Within vdW-DF2, the neutral Ca vacancy (V_Ca) in Rb4CaBr6 (R-3c) (44-atom cell) is found to have a net spin moment of the cell of 2 μB and a largest spin moment on one atom of 0.170 μB. Within PBEsol, substitutional Bi on the S site (Bi_S) (site 3 of 3) in wurtz-stannite AgCd2GaS4 (1 in 16) is found to have a net spin moment of the cell of 1 μB. Within r²SCAN+rVV10, W substituting for Sc in thortveitite-type Sc2Ge2O7 (C2/m) (1 in 8) is found to have a net spin moment of the cell of 3 μB and a largest spin moment on one atom of 1.638 μB. Sb substituting for Zn in KZn2BO3Br2 (R32) (1 in 14) was studied in PBEsol, where its net spin moment of the cell equals 1 μB and its largest spin moment on one atom equals 0.204 μB. Within r²SCAN+rVV10, substitutional Pd on the Al site (Pd_Al) in B1 AlN (1 in 27) is found to have a net spin moment of the cell of 1 μB and a largest spin moment on one atom of 0.573 μB. Within LDA, Cd substituting for In (site 3 of 4) in In2AlPSb2 (P3m1) (1 in 16) (remark: doubtful) is found to have a net spin moment of the cell of 0.344 μB and a largest spin moment on one atom of 0.074 μB. Within r²SCAN+rVV10, a neutral In-on-Ti antisite (next to 4 In and 4 Ti) in Ti3In (Fm-3m) (32-atom cell) (remark: doubtful) is found to have a net spin moment of the cell of 21.52 μB. Within SCAN+rVV10, substitutional Hg on the Tl site (Hg_Tl) (next to 2 At and 4 Br) in Tl4Br3At (Cmmm) (1 in 16) is found to have a net spin moment of the cell of 1.002 μB and a largest spin moment on one atom of 0.302 μB.